{"compound": "MoP", "space_group": "P6̄m2, hexagonal", "system": "Zr impurity, chemical-potential range limited by precipitation of the pure elements or by vacancies forming spontaneously, without other compounds as competing phases", "method": "DFT (r2SCAN)", "remark": "this method missed its lab check; this route is in doubt", "equilibrium activation energy for diffusion by the Mo vacancy mechanism, relative to its most stable site (Mo-rich limit) [eV]": 6.28, "Q (V_Mo mechanism, equilibrium, P-rich, from the most stable site) [eV]": 4.87}
{"compound": "MoC", "space_group": "P6̄m2, hexagonal", "system": "Au impurity, chemical-potential range limited by precipitation of the pure elements or by vacancies forming spontaneously, without other compounds as competing phases", "method": "PBEsol on r²SCAN geometries", "remark": "the same calculation in r2SCAN missed its lab check", "equilibrium activation energy for diffusion by the Mo vacancy mechanism, relative to its most stable site (Mo-rich limit) [eV]": 8.92, "Q (V_Mo mechanism, equilibrium, C-rich, from the most stable site) [eV]": 8.47}
{"compound": "MoN", "space_group": "Pnma, orthorhombic", "system": "Sn impurity, chemical-potential range limited by precipitation of the pure elements or by vacancies forming spontaneously, without other compounds as competing phases", "method": "DFT (r2SCAN)", "remark": "this method missed its lab check; the perfect host can distort, which makes this less sure; this route is in doubt", "equilibrium activation energy for diffusion by the Mo vacancy mechanism, relative to its most stable site (Mo-rich limit) [eV]": 2.88, "Q (V_Mo mechanism, equilibrium, N-rich, from the most stable site) [eV]": 1.86}